{"formula": "TaRuCoGa", "sg": "No. 216", "xc": "HISS", "magnetic moment per atom [μ_B/atom]": 0.25}
{"formula": "Co2NiGa3", "sg": "No. 164", "case": "(10-10) face, 10.5 Å film", "xc": "PBEsol", "magnetic moment per atom [μ_B/atom]": 0.04}
{"formula": "beta-gallium selenide", "sg": "No. 194", "case": "Rh substitutional on Se, 1 in 16", "xc": "LDA", "remark": "doubtful", "cell spin magnetic moment [μB]": 0.001, "maximum spin magnetic moment on a single atom [μB]": 0.000}
{"formula": "Ti2In", "sg": "No. 63", "xc": "PBEsol", "near-Fermi-level density of states (DOS, window half-width ≈ 0.4 eV) [states/eV per atom]": 1.109}